DFT results

CSi3 (space group R3m), (11-20) surface, 6.6 Å film by GGA-PBEsol → average DOS within approximately ±0.2 eV of the Fermi level 0.333 states/eV per atom
fcc Cu(001), 9.1 Å thick layer by GGA-PBE → average DOS within approximately ±0.2 eV of the Fermi level 0.285 states/eV per atom
Cu₂Al₃(101̄0) (space group P3̄m1), 10.8 Å thick layer by GGA-PBEsol → average DOS within approximately ±0.2 eV of the Fermi level 0.363 states/eV per atom
SrAu₂(112̄0) (space group P6/mmm), 7.2 Å thick layer by r2SCAN+rVV10 → average DOS within approximately ±0.2 eV of the Fermi level 0.283 states/eV per atom
TiS, (112̄0)-oriented film, ~11 Å thick by GGA-PBEsol → average DOS within approximately ±0.2 eV of the Fermi level 0.819 states/eV per atom
TiGeSi(010) (space group C2/c), 4.2 Å thick layer by DFT-LDA → average DOS within approximately ±0.2 eV of the Fermi level 0.774 states/eV per atom
TiSnSSe3 (space group Cm), sheet, 2 layers by PBE+D3(BJ) → average DOS within approximately ±0.2 eV of the Fermi level 0.217 states/eV per atom
ZrN, (10-10) film, about 8 Å thick, with Ta for the outermost Zr by DFT-LDA → average DOS within approximately ±0.2 eV of the Fermi level 0.357 states/eV per atom
Hf₂TiSe₃Te₃ (space group Cm), 2D slab, 1L nanosheet by vdW-DF-C09 → average DOS within approximately ±0.2 eV of the Fermi level 0.253 states/eV per atom
WVS4 (space group C2/m), sheet, 3 layers by PBE+D3(BJ) → average DOS within approximately ±0.2 eV of the Fermi level 0.498 states/eV per atom
PtNiGe₂ (space group Pmn2₁) by WC → average DOS within approximately ±0.2 eV of the Fermi level 0.341 states/eV per atom
TiNbGe₄(010) (space group Amm2), 3.7 Å thick layer by r2SCAN meta-GGA → average DOS within approximately ±0.2 eV of the Fermi level 0.558 states/eV per atom
Ir₂Cu (space group I4/mcm) by RPBE → average DOS within approximately ±0.2 eV of the Fermi level 1.361 states/eV per atom
rhombohedral Bi(0001), 11.6 Å thick layer by GGA-PBE (remark: doubtful) → average DOS within approximately ±0.2 eV of the Fermi level 0.090 states/eV per atom
CsCl-type CoFe by GGA-PBE → average DOS within approximately ±0.2 eV of the Fermi level 0.690 states/eV per atom, average Fermi velocity 3.989 10⁵ m/s, spin polarization near the Fermi level -55.36 %, largest single-site spin moment (m_max) 2.810 μ_B; vs measured: ordered moment 2.9 μB (for Fe, ordered alloy, neutron diffraction and magnetometer)
NiTeSe (space group P3m1) by GGA-PBE → average DOS within approximately ±0.2 eV of the Fermi level 0.474 states/eV per atom, average Fermi velocity 5.524 10⁵ m/s